Simulation summary

NbAl3 [I4/mmm], dissolved Mo, rich limits set by the pure elements or spontaneous vacancies, ignoring other compounds; optB86b-vdW on r2SCAN geometries (remark: the same calculation in r2SCAN missed its lab check; this route is in doubt); equilibrium activation energy for diffusion by the Al vacancy mechanism, relative to its most stable site (Nb-rich limit) 3.25 eV; equilibrium activation energy Q for diffusion via Al vacancies in the Al-rich limit, measured from its lowest-energy site 6.05 eV